First-principles data

HSE06 on r2SCAN geometries run on amorphous InGaZnO4 generated with a cooling rate of 270 K/ps, O atom (neighbours Ga at 1.86 Å (which has 5 O), Ga at 1.87 Å (3 O), Zn at 1.95 Å (5 O); 3.23 Å from the defect) at an O vacancy (charge 0; the missing O was bonded to 1 In, 2 Ga and 1 Zn; nearest metals Ga at 1.5 Å, Zn at 1.7 Å, Ga at 2.4 Å, In at 2.5 Å and In at 3.5 Å) (remark: such values missed their lab check; a learned potential made the glass; the sign means little, as η is near 1) finished: electric quadrupole coupling constant C_Q of the O-17 nucleus = 5.54 MHz, quadrupolar asymmetry parameter ηQ = 0.88